Computed values

K substituting for Gd in GdTaO4 in P2/c (1 in 4) was studied in PBEsol, where its calculated largest energy gap near the Fermi level equals 2.840 eV and its calculated ε(lowest unoccupied) − ε(highest occupied) equals 0.000 eV.
Ca substituting for Y (8-fold site) in LaY3Ag2 in P4/mmm (1 in 12) was studied in optPBE-vdW, where its substitution energy E_sub equals -0.08 eV.
Carbon at the oxygen position (site 3 of 3) in KBa3Nb4O12 in No. 123 (1 in 24) was studied in SCAN+rVV10 (remark: doubtful: it includes the strain energy of another functional's geometry), where its substitution energy E_sub equals 6.27 eV.
Within rev-vdW-DF2, Ti6Ga2C in No. 225 is found to have an electronic density of states near the Fermi level (within about 0.4 eV) of 1.087 states/eV per atom, a spin polarization near E_F of -2.22 % and a largest on-site spin moment of 0.255 μB.